DFT results

Task: estimate the LDA result for Cd4HgZnS6 [P3m1] (remark: doubtful: it includes the strain energy of another functional's geometry).
Answer: formation energy -0.62 eV/atom